Simulation summary

unsupported (101) nanosheet comprising 5 cationic layers of t-ZrO₂ (P42/nmc), Miller indices referred to a 3.6 × 3.6 × 5.2 Å cell, clean surface / r2SCAN+rVV10 (remark: not checked against measurements) / average surface M–O_3c bond length 2.24 Å / mean net Bader charge of surface O coordinated to 3 metal atoms -1.34 e / average surface M–O_4c bond length 2.21 Å / mean net Bader charge of surface O coordinated to 4 metal atoms -1.34 e
gaseous Ge(dmamp)2, name: bis(1-dimethylamino-2-methyl-2-propoxo)germanium / binary-encounter-Bethe (BEB) theory on Hartree-Fock orbitals with an ωB97M-V threshold (remark: not checked against measurements) / maximum total electron ionization cross section σ_max 41.6 Å² / electron energy E_max at peak ionization cross section 78 eV
amorphous In-Ga oxide (In:Ga = 3:1), O atom (bonded to 4 In; 3.07 Å from the defect) at an O vacancy holding one H (charge +1; as H on metal; the missing O was bonded to 3 In; nearest metals In at 2.0 Å, In at 2.1 Å, In at 2.2 Å, In at 3.7 Å and In at 3.7 Å) / r2SCAN (remark: not checked against measurements; a learned potential made the glass; without the cell's charged background, about 0.2 eV higher per unit of positive charge; with the core hole its sign may differ) / initial-state oxygen 1s core-electron binding energy minus its mean value in the film without defects 0.34 eV / O 1s BE shift (initial state only, same atom, defective minus pristine) 0.23 eV
LiNbO3-type lithium tantalate, Cu dopant on a Li site / r2SCAN with HSE06 band edges (remark: less sure for a partly filled d or f shell; the carriers may be the host's own; a charge may not be stable; the host's gap is unsure; this method missed its lab check) / trap level E_t − E_v (+4/+3) 0.54 eV / trap depth E_c − E_t (+4/+3) 4.90 eV / trap level E_t − E_v (+3/+2) 0.69 eV / trap depth E_c − E_t (+3/+2) 4.75 eV
gas-phase reaction ScCl2(hmds) → ScCl2 + hmds, hmds: bis(trimethylsilyl)amido / a collision-limit estimate on r2SCAN-D4//PBE0-D3(BJ) (remark: not checked against measurements) / upper-limit estimate of log10(k_∞ / s⁻¹) at T = 200 °C -31.6 / upper-limit estimate of log10(k_∞ / s⁻¹) at T = 300 °C -22.4 / upper-limit estimate of log10(k_∞ / s⁻¹) at T = 400 °C -16.0
HfO₂ in the orthorhombic Pbcn structure with 18.8% Ga on the cation sublattice and 4.69% charge-compensating vacancies on the O sublattice, stress-free, Hf₂₆Ga₆O₆₁ SQS supercell, one configuration / HSE06 on r2SCAN+rVV10 geometries (remark: not checked against measurements) / theoretical electronic band gap (counting any defect levels) 5.21 eV
bare Cu(111), reaction benzaldehyde → C7H5O* + H* (by C-H scission), 0.88 nm² cell, gas at 10 Pa / transition-state theory on optB88-vdW//r2SCAN+rVV10 (remark: r2SCAN+rVV10 missed its lab check on sticking probabilities; assumes that the H is carried off) / log10(net TOF / s⁻¹) at 150 °C, without competing reactions -2.7 / log10(net TOF / s⁻¹) at 250 °C, without competing reactions -2.2 / log10(net TOF / s⁻¹) at 350 °C, without competing reactions -1.8 / log10(net TOF / s⁻¹) at 450 °C, without competing reactions -1.4
electron-impact ion-pair formation from gas-phase AlH₃(NH₃) producing AlH₃⁻ and NH₃⁺ / CCSD(T)//ωB97X-D3(BJ) (remark: not checked against measurements) / E_th (thermochemical, 0 K) 10.89 eV
a-InGaZnO₄ (cooling rate 270 K/ps), Zn atom (bonded to 4 O; to 6 O without the defect; 2.03 Å from the defect) at an O vacancy (charge 0; the missing O was bonded to 2 In and 2 Zn; nearest metals In at 1.4 Å, Zn at 2.0 Å, Zn at 2.0 Å, Zn at 3.3 Å and Ga at 3.3 Å) / r2SCAN (remark: such values missed their lab check; a learned potential made the glass; the structure isn't a minimum in HSE06; includes a lasting rearrangement of the glass) / C_Q(⁶⁷Zn) -8.1 MHz / EFG asymmetry parameter η 0.40
alpha-quartz silica, Ar interstitial defect / HSE06 / minimum Ar–O interatomic distance in charge state 0 2.57 Å
one Al atom on free-standing monolayer 1T-SnS2 with two S vacancies, one in each face and as close as they can be, at the transition state for passing through / r2SCAN+rVV10 / distance from the sheet's mid-plane 0.22 Å / electrons lost by Al according to Bader charge analysis 1.88 e / shortest Al–S distance d_min 2.40 Å / shortest Al–Sn distance d_min 2.58 Å / E_def(sheet) 3.07 eV
Si(100) 2×1 with both atoms of every dimer bearing one H, etch step (*O)(*Si)(*SiH)SiF + HF(g) + H2O(g) → (*O)(*Si)SiF2 + *SiH2 + H2O(g) (HF breaking the Si-Si dimer bond, with H2O as the proton's relay; O inserted in one of its back bonds), simulation cell with a 1.18 nm² cross-section parallel to the surface / transition-state theory on ωB97M-V//r2SCAN+rVV10 with a CCSD(T) cluster correction (remark: r2SCAN+rVV10 missed its lab check on barriers) / log10 k_ads→TS (s⁻¹) at 25 °C, adsorbed state as reactant -10.7 / log10 k_ads→TS (s⁻¹) at 250 °C, adsorbed state as reactant -1.4 / log10 k_ads→TS (s⁻¹) at 600 °C, adsorbed state as reactant 3.4
gas-phase dissociation SnH2(OMe2) → SnH2 + Me2O / B2GP-PLYP-D3(BJ)//ωB97X-D3(BJ) (remark: not checked against measurements) / D_0 0.68 eV
gas-phase DEA pathway from PO(OH) to the fragment anion OH⁻ and its neutral counterpart PO / CCSD(T)//ωB97X-D3(BJ) (remark: not checked against measurements) / E_th (thermochemical, 0 K) 2.94 eV
tetragonal (P42/nmc) ZrO2 with Mg on 6.25% of the cation sites and compensating vacancies on 3.12% of the O sites, clamped to the polar phase's (111) plane at -2% biaxial strain, in its own lowest orientation, one quasi-random Zr30Mg2O62 cell / r2SCAN+rVV10 (remark: not checked against measurements) / ⟨ε_∞⟩ 4.95
PZT 50/50 [No. 160], Al interstitial defect, chemical potentials referenced to the elemental phases / r2SCAN with HSE06 band edges (remark: a lower state may be missing; not checked against measurements) / defect formation energy E^f for a mid-gap Fermi level -2.53 eV / lowest-formation-energy charge state at midgap 3 e
cyclo[CH(SiI₃)CHCHCHCH](ads) on TaSi₂(101̄2), Si-terminated / rev-vdW-DF2 / adsorption-induced change in zero-point energy 0.01 eV / total net Bader charge summed over the adsorbate atoms -1.34 e / ΔΦ upon adsorption (1 adsorbate per 1.53 nm²) -0.24 eV / highest harmonic vibrational frequency of the adsorbate 3112 1/cm
diamond-cubic Ge [Fd-3m], Br on Ge's site, charge +1, no free-carrier scattering, 1e20 defects/cm³ / r2SCAN + T-matrix and Boltzmann transport (remark: this method missed its lab check on dopants that give free carriers; rough, as its electronic state depends on the k-points; rough, as an atom is too loosely held to be harmonic) / average mass-only phonon-defect scattering rate at 0.5 THz 0.00011 ns⁻¹ / average mass-only phonon-defect scattering rate at 1 THz 0.0020 ns⁻¹ / average mass-only phonon-defect scattering rate at 1.5 THz 0.015 ns⁻¹ / average mass-only phonon-defect scattering rate at 2 THz 0.13 ns⁻¹ / average mass-only phonon-defect scattering rate at 3 THz 0.32 ns⁻¹ / average mass-only phonon-defect scattering rate at 4 THz 0.13 ns⁻¹
elementary step Ta(C₂H₅)Br₄* + * → Ta(C₂H₄)Br₄* + H* on Al₃Ta(110) with Al termination / harmonic transition-state theory on rev-vdW-DF2 (remark: this method missed its lab check on barriers; the barrier may be too low, as DFT didn't follow the whole path) / log10 of the forward rate coefficient in s⁻¹ at 200 °C 7.8 / log10 of the forward rate coefficient in s⁻¹ at 300 °C 8.6 / log10 of the forward rate coefficient in s⁻¹ at 400 °C 9.2 / log10 of the reverse reaction rate per site in s⁻¹ at unit coverages and 300 °C 10.8
Mo(110)/a-Al₂O₃/Mo(110) stack with 6.2 extra O atoms per nm², O atom (bonded to 1 Al at 1.75 Å and 2 Mo at 2.01 to 2.20 Å; 1.7 Å into the amorphous Al2O3 from the electrode's outer plane) in a stack / PBEsol ΔSCF on r2SCAN geometries (remark: atoms' shifts narrowly missed their lab check; one small model of the interface; the stack has a lower, rebuilt form; the shift's zero is unsure by a few tenths of an eV) / ΔBE(O 1s) vs. the mean in amorphous Al₂O₃ at 3–5.5 Å from the metal -1.63 eV / initial-state O 1s binding-energy shift, referenced to the average in the a-Al₂O₃ at 3–5.5 Å from the metal -0.14 eV / O 1s final-state shift vs. the mean BE in a-Al₂O₃ at 3–5.5 Å from the metal -1.49 eV
Ru(0001) surface with a 1/4 ML p(2×2) oxygen adlayer in hcp hollow sites, reacted trisilylamine (split into H4NSi3 (on O and Ru) and 5 × H (on Ru)), adsorption density 0.99 nm⁻² / r2SCAN on r2SCAN+rVV10 geometries (remark: other products may be lower) / work function after adsorption 4.90 eV
β-silicon nitride [No. 176], complex of a Mg dopant on a Si site and the N vacancy, most stable configuration of each charge state / HSE06 (remark: not checked against measurements) / trap level E_t − E_v (-1/-2) 4.36 eV / d(E_T − E_V)/dp, -1/-2 level 25 meV/GPa / d[E_C − ε(-1/-2)]/dP -12 meV/GPa
MoO₂Br₂ + SiH₂Cl₂ → MoO₂BrCl + SiH₂BrCl (gas-phase ligand exchange) / transition-state theory with Eckart tunneling on r2SCAN-D4//ωB97X-D3(BJ) (remark: not checked against measurements) / log₁₀ of the rate coefficient in cm³ molecule⁻¹ s⁻¹ at 100 °C in the high-pressure limit -30.2 / log₁₀ of the rate coefficient in cm³ molecule⁻¹ s⁻¹ at 200 °C in the high-pressure limit -27.0 / log₁₀ of the rate coefficient in cm³ molecule⁻¹ s⁻¹ at 300 °C in the high-pressure limit -24.9 / log₁₀ of the rate coefficient in cm³ molecule⁻¹ s⁻¹ at 400 °C in the high-pressure limit -23.4
the reaction Nb(CH3)2Cl* → Nb(CH3)2* + Cl* on Si-terminated NbSi2(10-12) / optB88-vdW//rev-vdW-DF2 (remark: this method puts whole depositions too far uphill; the surface itself rearranges; a bond is so stretched that an adsorbate may be little more than its pieces) / surface reaction energy ΔE, each adsorbate in its own cell 0.09 eV
non-crystalline In–Ga–Zn oxide with [In]:[Ga]:[Zn] = 4:2:3, Zn atom (bonded to 4 O; 3.47 Å from the defect) at an O vacancy holding one H (charge -1; as H on metal; the missing O was bonded to 1 In, 1 Ga and 2 Zn; nearest metals Ga at 1.7 Å, Zn at 2.1 Å, In at 2.5 Å, Zn at 2.9 Å and Zn at 3.5 Å) / r2SCAN (remark: not checked against measurements; a learned potential made the glass; it may ionize in a larger cell; metals trap two of the electrons, and in HSE06 such forms are almost never as stable as charge +1; without the cell's charged background, about 0.2 eV higher per unit of positive charge; with the core hole its sign may differ) / initial-state zinc 1s core-electron binding energy minus its mean value in the film without defects -0.30 eV / Zn 1s BE shift (initial state only, same atom, defective minus pristine) -0.05 eV
IrH(CO)₃···BH₂Cl product complex formed by gas-phase ligand exchange between IrCl(CO)₃ and BH₃, 2S+1 = 1 / PW6B95-D3(BJ)//ωB97X-D3(BJ) (remark: not checked against measurements) / enthalpy relative to the separated reactants at 298 K -97.7 kJ mol⁻¹
iridium [No. 225], under uniaxial tension along [211], all other stress components relaxed / r2SCAN (remark: past the first instability in r2SCAN) / minimum Ir–Ir distance at maximum stress among atoms that are neighbors in the unstrained crystal 2.66 Å / largest separation of initially neighboring iridium atoms at the highest stress reached 2.96 Å
gaseous CoEt(CO)2, name: dicarbonyl(ethyl)cobalt / ωB97M-V//ωB97X-D3(BJ) (remark: not checked against measurements; spin-contaminated) / EA (adiabatic, to the rearranged anion) 0.92 eV
an isolated pair of neutral C and N atoms, lowest electronic state found, relative to the separate atoms / scalar-relativistic ωB97M-V (remark: not checked against measurements) / interaction energy at a separation of 0.6 Å 67.68 eV / interaction energy at a separation of 0.7 Å 30.23 eV / interaction energy at a separation of 0.8 Å 9.881 eV / interaction energy at a separation of 0.9 Å -0.624 eV / interaction energy at a separation of 1 Å -5.569 eV
Σ3 (110) twist grain boundary in rock-salt TiN / RPBE (remark: not checked against measurements) / work of separation 2.45 J/m^2
B-substituted Pbca Hf₀.₅Zr₀.₅O₂ (antipolar orthorhombic), B/(all cations) = 6.25%, compensating O vacancy site fraction = 1.56%, stress-free, Hf₁₅Zr₁₅B₂O₆₃ SQS supercell, one configuration / LDA (remark: not checked against measurements) / relative energy (polar Pca2_1 phase = 0) -3.9 meV per formula unit
rutile tin dioxide, Mn dopant on a Sn site, most stable configuration of each charge state / r2SCAN (remark: not checked against measurements) / defect relaxation volume for q = 0 -8.7 Å^3